First-principles data

(2×1) phase of H-covered Si(001), band of the bend of GeH bonded to Ge and two Si (4 modes per cell) at the reacting site before the step BH3(g) + H* → BH2* + H2(g) (at a surface Ge atom next to Ge), simulation cell of 2.4 nm² | GGA-PBEsol (remark: not checked against measurements) | absolute IR intensity A per cell (E-field perpendicular to the surface) 0.2 km/mol
a-SiO₂ with 4.1 surface OH sites per nm², band of the C-C stretch of CH bonded to two C and Hf (the higher in wavenumber of 2 such; 2 modes per cell) at the reacting site after the step O-H* + O-Hf(C5H5)(NMe2)2* → (O)2Hf(C5H5)(NMe2)* + HNMe2 (earlier: HfCp(NMe2)3 binds at O-H and loses NMe2 as HNMe2), simulation cell of 1.5 nm² | rev-vdW-DF2 (remark: not checked against measurements; one small patch, and a learned potential made the glass; the product may have lower forms) | absolute IR intensity A per cell (E-field perpendicular to the surface) 0.0 km/mol